Q: What does r²SCAN+rVV10 give for Pca2₁ HfO₂ with 6.25% Sr on cation sites and compensating vacancies on 3.12% of O sites, dopants filling adjacent cation planes perpendicular to the b axis in turn (stress-free, Hf30Sr2O62 cell)?
A: The effective coordination number (ECN) of Sr is 6.9, the mean bond length at Sr sites is 2.477 Å, the effective coordination number (ECN) of Hf is 6.5, the mean bond length at Hf sites is 2.122 Å, the effective coordination number (ECN) of O is 3.3 and the mean bond length at O sites is 2.124 Å.